Ba6Mg5Ag(010) surface (space group Cmmm, orthorhombic), thickness t = 9.0 Å; HISS (remark: doubtful: it includes the strain energy of another functional's geometry); surface energy per unit area 0.47 J m-2
Y6BiSe5(010) surface (space group C2/m, monoclinic), thickness t = 6.1 Å; BEEF-vdW (remark: doubtful: it includes the strain energy of another functional's geometry); surface energy per unit area 0.89 J m-2
MoNi5(10-10) surface (space group P-62m, hexagonal), thickness t = 3.8 Å; DFT-HSE06 (remark: doubtful: it includes the strain energy of another functional's geometry); surface energy per unit area 2.52 J m-2
ZrAuGa(010) surface (space group Pnma, orthorhombic), thickness t = 8.0 Å; PET-OMat-S (machine-learned potential); surface energy per unit area 1.52 J m-2
Y5RhPd4 (space group P4/mmm), (101) surface, 6.8 Å film; DFT-PBEsol; surface energy per unit area 1.51 J m-2
hexagonal palladium monotelluride(11-20) surface, thickness t = 10.4 Å; PET-OMAD-S (machine-learned potential); surface energy per unit area 0.64 J m-2
Ca7Pd2Au2(010) surface (space group Imm2, orthorhombic), thickness t = 22.9 Å; DFT-r2SCAN; surface energy per unit area 0.74 J m-2
LaOH(110) surface (space group F-43m, cubic), thickness t = 6.0 Å; SevenNet-l3i5 (machine-learned potential); surface energy per unit area 0.73 J m-2
BaAu2SnS4(010) surface (space group I222, orthorhombic), thickness t = 11.5 Å; DFT-r2SCAN; surface energy per unit area 0.15 J m-2
Ca3InGa(001) surface (space group Cmcm, orthorhombic), thickness t = 10.5 Å; DFT-PBEsol; surface energy per unit area 0.67 J m-2
MgPb4Se5(110) surface (space group C2/m, monoclinic), thickness t = 12.0 Å; HSEsol (remark: doubtful: it includes the strain energy of another functional's geometry); surface energy per unit area 0.42 J m-2
RhPt2(001) surface (space group I4_1/amd, tetragonal), thickness t = 5.8 Å; DFT-PBEsol; surface energy per unit area 2.57 J m-2
Sr3Au2Ga4(010) surface (space group C2/m, monoclinic), thickness t = 6.7 Å; DFT-r2SCAN; surface energy per unit area 0.89 J m-2
Pb4CdS5(001) surface (space group I4/m, tetragonal), thickness t = 8.8 Å; r2SCAN+SOC; surface energy per unit area 0.26 J m-2
Sc2ZrIn(100) surface (space group I4/mmm, tetragonal), thickness t = 10.9 Å; vdW-DF-cx (remark: doubtful: it includes the strain energy of another functional's geometry); surface energy per unit area 1.60 J m-2
Al2MoO6(100) surface (space group P4_2/mnm, tetragonal), thickness t = 4.5 Å; MS1 (remark: doubtful: it includes the strain energy of another functional's geometry); surface energy per unit area 0.98 J m-2
sodium zinc arsenate (NaZnAsO4) (space group I-4, tetragonal), (100) facet, thickness t = 5.1 Å; DFT-r2SCAN; surface energy per unit area 0.41 J m-2
Mg2PtPd3(010) surface (space group Cmmm, orthorhombic), thickness t = 12.1 Å; PET-OMAD-S (machine-learned potential); surface energy per unit area 1.36 J m-2
Sc2PtSn(010) surface (space group P2_1/m, monoclinic), thickness t = 6.6 Å; DFT-PBEsol; surface energy per unit area 1.44 J m-2
Sc2As (space group P4/nmm), (101) surface, 13.9 Å film; DFT-HSE06 (remark: doubtful: it includes the strain energy of another functional's geometry); surface energy per unit area 1.62 J m-2
TiCoNiCu(110) surface (space group P4mm, tetragonal), thickness t = 8.4 Å; DFT (LDA) (remark: doubtful: it includes the strain energy of another functional's geometry); surface energy per unit area 2.23 J m-2
PtIn5(110) surface (space group I4/mcm, tetragonal), thickness t = 7.0 Å; DFT-r2SCAN; surface energy per unit area 0.57 J m-2
MnNi3(0001) surface (space group P6_3/mmc, hexagonal), thickness t = 8.1 Å; MEAM (force field); surface energy per unit area 1.53 J m-2
TiV2(10-10) surface (space group P6_3/mmc, hexagonal), thickness t = 4.3 Å; MEAM (force field); surface energy per unit area 2.80 J m-2